DFT results

amorphous SiO2 with 4.1 F/nm², ligand transfer F* + HCl → Cl* + HF, which hands Cl to a top Si atom (originally bonded to 3 O and 1 F), 1.45 nm² slab cell by ωB97M-V//r²SCAN+rVV10 (remark: not checked against measurements; one patch of a glass that a learned potential made) => ΔE_ads before reaction (negative if bound) -0.28 eV, reaction energy at infinite separation of both reactants and products 0.54 eV, final-state energy before desorption, relative to the separated reactants 0.24 eV, E_des(product) 0.30 eV
Si(001)-(2×1)-Cl surface with the in-plane lattice strained +3.0% from its unstrained value, reaction H2(g) + Cl* → H* + HCl(g) (exchange with a surface group; the two bonds swap partners) at a surface Si atom, in-plane supercell area 2.51 nm² by ωB97M-V//r²SCAN+rVV10 (remark: not checked against measurements) => adsorption energy of the reactant before it reacts (negative values mean binding) -0.04 eV, E_rxn (separated products vs. separated reactants) 0.74 eV, product-complex energy relative to the separated reactants (products adsorbed, not yet desorbed) 0.60 eV, energy required to desorb the gaseous product 0.14 eV
otherwise H-covered Si(110), reaction Si2H6(g) → SiH3* + SiH3* (dissociative adsorption) at two bonded surface atoms (bare Ge and bare Ge), 1.25 nm² cell by rev-vdW-DF2//r²SCAN+rVV10 (remark: not checked against measurements) => adsorption energy of the reactant before it reacts (negative values mean binding) -0.39 eV, energy of reaction, from isolated reactants to product -1.76 eV